Calculated properties

## layered lithium cobalt oxide
PBEsol0 results
calculated band-gap energy: 4.79 eV

## Nb [Im-3m], +1.5% biaxial strain in the (001) plane, other dimensions held
DFT-PBE results
resistivity–mean free path product in the basal plane: 3.953 10⁻¹⁶ Ω m²
(ρλ)_c: 3.884 10⁻¹⁶ Ω m²